## triclinic AgCr(PO4)2 in P-1
r²SCAN+U results
centroid of the phonon DOS: 474 cm⁻¹
θD (from mean phonon frequency): 908 K
widest gap in the phonon density of states: 251 cm⁻¹
vibrational energy at 0 K: 88.1 meV/atom
constant-volume specific heat capacity at 298 K: 0.567 J/g·K

## tetragonal LaCoNiAs2 in P4/nmm
DFT (r2SCAN) results
Drude plasma frequency in the a direction: 4.4 eV
ωp (E ∥ c): 2.3 eV

## tetragonal Pr2O2Te (praseodymium oxytelluride) in I4/mmm, p-type conduction
hybrid DFT (HSE06) results
S (300 K, doping 1e+18 cm⁻³): 625 μV/K
S (300 K, doping 1e+19 cm⁻³): 428 μV/K
S (300 K, doping 1e+20 cm⁻³): 235 μV/K
S (300 K, doping 1e+21 cm⁻³): 74 μV/K

## MnVF5 in C2/c
r²SCAN+U results
single-axis rms displacement u_rms (Mn, 0 K): 0.046 angstrom
single-axis rms displacement u_rms (V, 0 K): 0.039 angstrom
single-axis rms displacement u_rms (F, 0 K): 0.070 angstrom

## BiBO3 in P2/c
DFT (r2SCAN) results
remark: has imaginary modes
most negative vibrational frequency of the lattice: -71 cm⁻¹
maximum phonon wavenumber: 1397 cm⁻¹
highest LO phonon frequency at Γ: 1397 cm⁻¹

## orthorhombic Ba2MgBiSb in Cmc21, p-type conduction
r²SCAN with spin–orbit coupling results
remark: The undoped crystal's own electrons and holes change the coefficient by 10 μV/K or more up to 10¹⁸ per cm³ at 900 K, and the second set's often at heavier doping and lower temperature too. Those values hang on the gap, and on giving electrons and holes the same relaxation time. r2SCAN usually makes a gap too narrow. HSE06 gives these bands a gap of 0.82 eV
S (900 K, doping 1e+18 cm⁻³): 247 μV/K
S (900 K, doping 1e+19 cm⁻³): 396 μV/K
S (900 K, doping 1e+20 cm⁻³): 217 μV/K
S (900 K, doping 1e+21 cm⁻³): 70 μV/K

## orthorhombic Ca2Pd2Ag in Immm
DFT (r2SCAN) results
resistivity ρa at T = 300 K: 6.8 μΩ·cm
ρb(300 K): 5.9 μΩ·cm
c-axis resistivity at 300 K: 9.7 μΩ·cm

## C4H6CdClN2O4P in P-1
r²SCAN and r²SCAN+rVV10 results
low-frequency dielectric constant: 5.1